Calculations on an O atom (bonded to 1 In, 1 Ga and 1 Zn; 2.84 Å from the defect) at interstitial H (charge -1; as H on metal; nearest metals In at 1.8 Å, In at 2.0 Å, Ga at 2.7 Å, Zn at 2.7 Å and Zn at 3.0 Å) in InGaZnO$_{4}$ in the amorphous state with r²SCAN (remark: such values missed their lab check; a learned potential made the glass; usually not the lowest form at this charge; includes a lasting rearrangement of the glass) yield a ¹⁷O NMR quadrupolar coupling parameter C_Q of 4.69 MHz and a quadrupolar asymmetry of 0.88.
Calculations on the reaction O-H* + (O)2BCl* → (O)3B* + HCl (later ligand exchange; following O-H* + BCl3 → O-BCl2* + HCl and then O-H* + O-BCl2* → (O)2BCl* + HCl; the grafted B is bonded to two O of the surface) on amorphous SiO$_{2}$ with a surface OH concentration of 4.1 per nm² (surface supercell of 1.45 nm²) with transition-state theory on rev-vdW-DF2//r2SCAN+rVV10 (remark: r2SCAN+rVV10 missed its lab check on barriers; may be largely strain; one patch of a glass that a learned potential made) yield a common logarithm of the rate constant in s⁻¹ for going from the path's initial state over the barrier at 100 °C of -10.7, a common logarithm of the rate constant in s⁻¹ for going from the path's initial state over the barrier at 200 °C of -5.9, a common logarithm of the rate constant in s⁻¹ for going from the path's initial state over the barrier at 300 °C of -2.7 and a common logarithm of the rate constant in s⁻¹ for going from the path's initial state over the barrier at 400 °C of -0.5.
With rev-vdW-DF2, we obtain for the reaction MoCpN(CO)2* → MoN(CO)2* + (Cp)* on Mo(110) (remark: this method missed its lab check; only an estimate, as no saddle converged) an activation barrier relative to the adsorbed reactant of 2.27 eV.
With rev-vdW-DF2, we obtain for the surface step CHCHCHC* + O* → CCHCHC* + OH* on the (0001) face of ruthenium a C-H bond length in the transition state (breaking bond) of 1.57 Å, a transition-state H–O distance for the bond being formed of 1.31 Å, a modulus of the imaginary harmonic frequency of the transition structure on a rigid slab of 1600 cm^-1, a transition-state net Bader charge of the adsorbate of -1.62 e and a ZPE difference between transition state and initial state of -0.13 eV.
Calculations on an antipolar o-HfO$_{2}$ (100) film (Pbca, freestanding, 3 cation layers thick) (orientation given in the axes of a 10.0 × 5.2 × 5.0 Å cell, both faces clean) with r2SCAN+rVV10 (remark: not checked against measurements; it may have no barrier to the lower form; only metastable) yield an average cation Bader charge in cation layer 1 (counted from the surface with the higher vacuum level) of 2.55 e, an average cation Bader charge in cation layer 2 (counted from the surface with the higher vacuum level) of 2.64 e and an average cation Bader charge in cation layer 3 (counted from the surface with the higher vacuum level) of 2.57 e.
Calculations on C$_{i}$ in wurtzite aluminum nitride in P6$_{3}$mc (charge 0, spin 1, about Cs symmetry, nucleus: N with 4 Al at 1.88 to 1.92 Å, 2.9 Å from the atom with the most spin) with HSE (remark: the ground state is unsure) yield a N$_{p}$↑ − N$_{p}$↓ in the atom's PAW sphere of 0.027 electrons.
Calculations on Si-Ge bond breaking by H2O in the water-solvated SiH(GeH$_{3}$)F-GeH$_{3}$ cluster model of SiGe (neat H₂O, associative path, 3 added explicit H₂O) with LC-ωPBE-D3(BJ)/SMD//B3LYP-D4 (remark: this method missed its lab check; the change with temperature is unreliable; ωB97M-V's barriers for Ge and SiGe are far above those from measured etch rates) yield a per-bond log10 TST rate (rate in s⁻¹) in water alone at T = 80 °C of -1.5 and a per-bond log10 TST rate (rate in s⁻¹) in water alone at T = 160 °C of -0.3.
With r2SCAN + T-matrix and Boltzmann transport, we obtain for B$_{i}$ in zinc-blende gallium arsenide in F$\bar{4}$3m (N$_{defect}$ = 1e20 cm^-3, charge state +1, free-carrier scattering omitted) (remark: this method missed its lab check on dopants that give free carriers; the defect's scattering is probably a little low) a κ$_{L}$ reduction at 300 K of 49 % and an additional thermal resistivity at 300 K of 23 m K/kW.